DFT results

AM05 gives Cu2InFeSe4 in I-42m a near-Fermi-level density of states (DOS, window half-width ≈ 0.4 eV) of 0.529 states/eV per atom, a spin polarization P close to the Fermi level of -18.78 % and a largest atomic spin magnetic moment of 3.242 Bohr magnetons.

r²SCAN gives dizirconium silicide in I4/mcm, #140 a near-Fermi-level density of states (DOS, window half-width ≈ 0.4 eV) of 0.522 states/eV per atom.

HISS gives V4Rh4Co in I4/mmm, #139 a near-Fermi-level density of states (DOS, window half-width ≈ 0.4 eV) of 0.603 states/eV per atom.

r²SCAN+rVV10+SOC gives NbSe2 in P63/mmc a near-Fermi-level density of states (DOS, window half-width ≈ 0.4 eV) of 0.608 states/eV per atom.

PBEsol predicts that a neutral O interstitial defect in Y2BiTe in R-3m, #166 (supercell size: 28 atoms) has a near-Fermi-level density of states (DOS, window half-width ≈ 0.4 eV) of 0.339 states/eV per atom.

HSE06 gives Au-site Cd (site 3 of 4) in Pd3Au8 in C2/m, #12 (1 out of 24) a near-Fermi-level density of states (DOS, window half-width ≈ 0.4 eV) of 0.234 states/eV per atom.

vdW-DF-cx predicts that Ru-site Co in MgRuNi2C in P4/mmm, #123 (1 out of 6) (remark: doubtful: the average over energy may be far from the value at the Fermi level itself, and can even change the other way) has a near-Fermi-level density of states (DOS, window half-width ≈ 0.4 eV) of 0.467 states/eV per atom.

r²SCAN gives Pd-site Ag in LaPdP in P63/mmc, #194 (1 out of 8) (remark: doubtful) a near-Fermi-level density of states (DOS, window half-width ≈ 0.4 eV) of 0.501 states/eV per atom.

r²SCAN predicts that NiPt3Si4 in Pm, #6 has a near-Fermi-level density of states (DOS, window half-width ≈ 0.4 eV) of 0.257 states/eV per atom, a VRH shear modulus G of 83.45 GPa, an E_Hill of 218.1 GPa, a mixing energy relative to NiSi and PtSi in the Pnma structure of -0.634 meV/atom, a Poisson's ratio from the Hill-averaged bulk and shear moduli of 0.307 and a longitudinal sound velocity v_l (polycrystalline) of 5.224 km s⁻¹.

r²SCAN predicts that Zr substituting for V in MgV2Ga4 in I4/mmm (1 in 8) (remark: doubtful: the cells may be in different spin or electronic states, so their differences needn't come from the stated change) has a near-Fermi-level density of states (DOS, window half-width ≈ 0.4 eV) of 0.330 states/eV per atom.

PBEsol gives Y2AuIn8 in Cmmm a near-Fermi-level density of states (DOS, window half-width ≈ 0.4 eV) of 0.415 states/eV per atom.

HISS gives MgZnScAs2 in P3m1, #156 a near-Fermi-level density of states (DOS, window half-width ≈ 0.4 eV) of 0.348 states/eV per atom.

r²SCAN gives a neutral Co-on-Mo antisite in TaMoCo4 in C2/m (36-atom cell) a near-Fermi-level density of states (DOS, window half-width ≈ 0.4 eV) of 1.086 states/eV per atom, a spin polarization P close to the Fermi level of -20.51 %, a net spin magnetic moment per cell of 46.68 Bohr magnetons and a largest atomic spin magnetic moment of 1.887 Bohr magnetons.

BLYP predicts that Sr2AgAuBi2 in P-4m2, #115 has a near-Fermi-level density of states (DOS, window half-width ≈ 0.4 eV) of 0.163 states/eV per atom and a mixing energy relative to SrAuBi and SrAgBi in the F-43m structure of 1.305 meV/atom.

r²SCAN predicts that V9Mo2 in C2/m, #12 has a near-Fermi-level density of states (DOS, window half-width ≈ 0.4 eV) of 1.298 states/eV per atom.

r²SCAN predicts that Nb4WC2N3 in P3m1 has a near-Fermi-level density of states (DOS, window half-width ≈ 0.4 eV) of 0.313 states/eV per atom.

rev-vdW-DF2 gives TiNb4C4 in I4/m, #87 a near-Fermi-level density of states (DOS, window half-width ≈ 0.4 eV) of 0.436 states/eV per atom.

mBEEF predicts that Ca-site Bi in CaCuSb in P63/mmc, #194 (1 out of 8) has a near-Fermi-level density of states (DOS, window half-width ≈ 0.4 eV) of 0.230 states/eV per atom.

r²SCAN predicts that Zn substituting for Pt in PtPd3P in C2/m (1 in 6) has a near-Fermi-level density of states (DOS, window half-width ≈ 0.4 eV) of 0.391 states/eV per atom.

LDA predicts that cubic niobium-tin has a near-Fermi-level density of states (DOS, window half-width ≈ 0.4 eV) of 1.201 states/eV per atom.

HSE06 predicts that a neutral Ga vacancy (next to 8 Ga, 2 Hf and 2 Sc) in ScHfGa6 in P4/mmm (32-atom cell) (remark: doubtful) has a near-Fermi-level density of states (DOS, window half-width ≈ 0.4 eV) of 0.268 states/eV per atom.

PBEsol gives Pt-site Au in Pt2CuGa in P4/mmm, #123 (x_Au = 12.5%) a near-Fermi-level density of states (DOS, window half-width ≈ 0.4 eV) of 0.212 states/eV per atom.

SCAN+rVV10 gives Zr-site W in ZrTa2Si2 in P4/mbm, #127 (1 out of 6) a near-Fermi-level density of states (DOS, window half-width ≈ 0.4 eV) of 0.400 states/eV per atom.

optB88-vdW predicts that a neutral Sn vacancy in SnPtSSe3 in P3m1 (24-atom cell) has a near-Fermi-level density of states (DOS, window half-width ≈ 0.4 eV) of 0.523 states/eV per atom.

optB88-vdW gives Si-site Nb in CaF2-type cobalt disilicide (1 out of 16) a near-Fermi-level density of states (DOS, window half-width ≈ 0.4 eV) of 0.402 states/eV per atom.

LDA predicts that Ni substituting for Cu (next to 12 Cu) in AgCu4 in I4/mmm (1 in 20) has a near-Fermi-level density of states (DOS, window half-width ≈ 0.4 eV) of 0.320 states/eV per atom.

HSEsol predicts that C-site S in Y2RuAgC in P4/mmm, #123 (1 out of 6) has a near-Fermi-level density of states (DOS, window half-width ≈ 0.4 eV) of 0.339 states/eV per atom.

v2-sregTM gives Cr-site Mo (next to 8 Au and 4 Cr) in Cr3Au5 in Cmmm, #65 (1 out of 12) (remark: not the ground state; doubtful) a near-Fermi-level density of states (DOS, window half-width ≈ 0.4 eV) of 0.678 states/eV per atom, a spin polarization P close to the Fermi level of 35.87 %, a net spin magnetic moment per cell of 43.1 Bohr magnetons and a largest atomic spin magnetic moment of 3.735 Bohr magnetons.

rev-vdW-DF2 gives W4MoGe5Si5 in Cm, #8 a near-Fermi-level density of states (DOS, window half-width ≈ 0.4 eV) of 0.193 states/eV per atom.

PBEsol gives In-site Ga in Cu2In in Fd-3m, #227 (1 out of 8) (remark: doubtful) a near-Fermi-level density of states (DOS, window half-width ≈ 0.4 eV) of 0.281 states/eV per atom.

HSE06 predicts that C-site Si in rock-salt tantalum carbide (1 out of 27) has a near-Fermi-level density of states (DOS, window half-width ≈ 0.4 eV) of 0.249 states/eV per atom.

HSE12s gives Sc5SiSe3S in Cm, #8 a near-Fermi-level density of states (DOS, window half-width ≈ 0.4 eV) of 0.369 states/eV per atom and a mixing energy relative to Sc5SiSe4 and Sc5SiS4 in the I4/m structure of 7.206 meV/atom.